Simulation summary

formula & symmetry & case & method & remark & surface energy γ [J/m2] \\
\hline
Fe₂PtAl₃ intermetallic & P4/mmm, #123 & (110)-oriented surface, 8.2 Å thin film & DFT (LDA) & doubtful: it includes the strain energy of another functional's geometry & 2.33 \\